Computed values

| Formula | Symmetry | Functional | Result |
|---|---|---|---|
| LaHfIn6 | P4/mmm | DFT-r2SCAN | resistivity × MFP, worst axis 18.3 ×10⁻¹⁶ Ω m² |
| intermetallic MgPdIn3 | P21/c | DFT-r2SCAN | resistivity × MFP, worst axis 14.9 ×10⁻¹⁶ Ω m² |
| Sr2MgPt4Sb3 (strontium magnesium platinum antimonide) | P-4m2 | DFT-r2SCAN | resistivity × MFP, worst axis 25.5 ×10⁻¹⁶ Ω m² |
| PrFeGe3 (praseodymium iron germanide) | I4mm | DFT-r2SCAN | resistivity × MFP, worst axis 28.1 ×10⁻¹⁶ Ω m²; spin polarisation of the current 55 % |
| Sc10Ga3Sb3 | P-62m | DFT-r2SCAN | resistivity × MFP, worst axis 58.3 ×10⁻¹⁶ Ω m²; spin polarisation of the current 12 % |
| LaIr2P (lanthanum iridium phosphide) | P6222 | DFT-r2SCAN | resistivity × MFP, worst axis 56.5 ×10⁻¹⁶ Ω m² |
| Pd6AuGe (palladium gold germanide) | P4/mmm | DFT-r2SCAN | resistivity × MFP, worst axis 11.4 ×10⁻¹⁶ Ω m² |
| intermetallic La5Pd2Sn | I4/mcm | DFT-r2SCAN | resistivity × MFP, worst axis 41.9 ×10⁻¹⁶ Ω m²; spin polarisation of the current -2 % |
| AgAu4Zn4 | I4/m | DFT-r2SCAN | resistivity × MFP, worst axis 10.9 ×10⁻¹⁶ Ω m² |
| Mg3Au2Sn | P4/mmm | DFT-r2SCAN | resistivity × MFP, worst axis 12.3 ×10⁻¹⁶ Ω m² |
| Ca6Zn5In | Cmmm | DFT-r2SCAN | resistivity × MFP, worst axis 16.4 ×10⁻¹⁶ Ω m² |
| intermetallic Ca2Au7In | P-4m2 | DFT-r2SCAN | resistivity × MFP, worst axis 19.7 ×10⁻¹⁶ Ω m² |